Computed values

Compound & Space group & Case & Method & Remark & Result \\
\hline
BiPtSe & No. 198 & at the r2SCAN equilibrium geometry & LAK & - & ρλ at constant λ 21.9 ×10⁻¹⁶ Ω m² \\
epsilon-Au3In & - & r²SCAN geometry, a < c < b setting & r²SCAN & - & product of bulk resistivity and electron mean free path for current along a, with constant mean free path 8.38 ×10⁻¹⁶ Ω m²; ρλ along the b axis at constant λ 9.36 ×10⁻¹⁶ Ω m²; resistivity–mean free path product for transport along c, constant-λ approximation 10.8 ×10⁻¹⁶ Ω m²; ρλ (constant λ, from direction-averaged σ) 9.41 ×10⁻¹⁶ Ω m² \\
B1 scandium monoselenide & - & at the r2SCAN equilibrium geometry & GGA-PBEsol & the lattice has imaginary phonons at 295 K in one or more functionals & ρλ at constant λ 9.55 ×10⁻¹⁶ Ω m² \\
Cu2Al3 & No. 164 & - & HSE & not checked against measurements & product of bulk resistivity and electron mean free path for current along a, with constant mean free path 13.1 ×10⁻¹⁶ Ω m²; resistivity–mean free path product for transport along c, constant-λ approximation 15.0 ×10⁻¹⁶ Ω m²; orientation-averaged ρ₀λ figure of merit in the constant-mean-free-path approximation 13.7 ×10⁻¹⁶ Ω m² \\
HfRhGe & No. 189 & at the r2SCAN equilibrium geometry & GGA-PBEsol & - & product of bulk resistivity and electron mean free path for current along a, with constant mean free path 21.4 ×10⁻¹⁶ Ω m²; resistivity–mean free path product for transport along c, constant-λ approximation 13.5 ×10⁻¹⁶ Ω m²; ρλ (constant λ, from direction-averaged σ) 17.9 ×10⁻¹⁶ Ω m² \\
LiPdH & P4/mmm & r2SCAN structure & GGA-PBEsol & - & product of bulk resistivity and electron mean free path for current along a, with constant mean free path 14.7 ×10⁻¹⁶ Ω m²; resistivity–mean free path product for transport along c, constant-λ approximation 14.5 ×10⁻¹⁶ Ω m²; ρλ (constant λ, from direction-averaged σ) 14.6 ×10⁻¹⁶ Ω m² \\
YCuP2 & No. 129 & at the r2SCAN equilibrium geometry & r²SCAN & - & product of bulk resistivity and electron mean free path for current along a, with constant mean free path 13.2 ×10⁻¹⁶ Ω m²; resistivity–mean free path product for transport along c, constant-λ approximation 305 ×10⁻¹⁶ Ω m²; ρλ (constant λ, from direction-averaged σ) 19.4 ×10⁻¹⁶ Ω m² \\
rock-salt YSb & Fm-3m & r2SCAN structure & r²SCAN & without dispersion, so weakly bound layers or chains may lie too far apart & ρλ at constant λ 77.7 ×10⁻¹⁶ Ω m² \\
CaZnPb & No. 194 & at the r2SCAN equilibrium geometry & GGA-PBEsol & - & product of bulk resistivity and electron mean free path for current along a, with constant mean free path 51.6 ×10⁻¹⁶ Ω m²; resistivity–mean free path product for transport along c, constant-λ approximation 111 ×10⁻¹⁶ Ω m²; ρλ (constant λ, from direction-averaged σ) 62.8 ×10⁻¹⁶ Ω m² \\
parkerite-type Rh3Bi2S2 & - & crystal structure from r²SCAN, lattice constants ordered c < b < a & GGA-PBEsol & - & ρλ (constant λ, from direction-averaged σ) 33.4 ×10⁻¹⁶ Ω m² \\
SrPdIn & Pnma & r2SCAN structure, axes b < a < c & HSE & - & product of bulk resistivity and electron mean free path for current along a, with constant mean free path 24.6 ×10⁻¹⁶ Ω m²; ρλ along the b axis at constant λ 12.0 ×10⁻¹⁶ Ω m²; resistivity–mean free path product for transport along c, constant-λ approximation 33.5 ×10⁻¹⁶ Ω m²; ρλ (constant λ, from direction-averaged σ) 19.5 ×10⁻¹⁶ Ω m² \\
ZrBi2 & No. 58 & r2SCAN cell and atomic positions, with b > a > c & GGA-PBEsol & without dispersion, so weakly bound layers or chains may lie too far apart & product of bulk resistivity and electron mean free path for current along a, with constant mean free path 132 ×10⁻¹⁶ Ω m²; ρλ along the b axis at constant λ 55.7 ×10⁻¹⁶ Ω m²; resistivity–mean free path product for transport along c, constant-λ approximation 67.7 ×10⁻¹⁶ Ω m²; ρλ (constant λ, from direction-averaged σ) 74.4 ×10⁻¹⁶ Ω m² \\
HgTl & No. 221 & at the r2SCAN equilibrium geometry & HSE & - & ρλ at constant λ 8.91 ×10⁻¹⁶ Ω m² \\
YNiGa2 & No. 63 & r²SCAN geometry, a < c < b setting & r2SCAN + spin-orbit coupling & - & product of bulk resistivity and electron mean free path for current along a, with constant mean free path 11.8 ×10⁻¹⁶ Ω m²; ρλ along the b axis at constant λ 21.6 ×10⁻¹⁶ Ω m²; resistivity–mean free path product for transport along c, constant-λ approximation 25.8 ×10⁻¹⁶ Ω m²; ρλ (constant λ, from direction-averaged σ) 17.7 ×10⁻¹⁶ Ω m² \\
Hf2Co & No. 227 & at the r2SCAN equilibrium geometry & HSE & - & ρλ at constant λ 22.3 ×10⁻¹⁶ Ω m² \\
YAlGe & Cmcm & r2SCAN structure, axes a < c < b & GGA-PBEsol & - & product of bulk resistivity and electron mean free path for current along a, with constant mean free path 15.0 ×10⁻¹⁶ Ω m²; ρλ along the b axis at constant λ 29.7 ×10⁻¹⁶ Ω m²; resistivity–mean free path product for transport along c, constant-λ approximation 22.9 ×10⁻¹⁶ Ω m²; ρλ (constant λ, from direction-averaged σ) 20.8 ×10⁻¹⁶ Ω m² \\